DFT results

crystal  space group  functional  T_c obtained from the isotropic Eliashberg equations with the r²SCAN functional [K]
Sc4PbCBi  I4mm  isotropic Eliashberg theory in r2SCAN  0.0
NiAs-type PtPb  -  isotropic Eliashberg theory in r2SCAN  2.5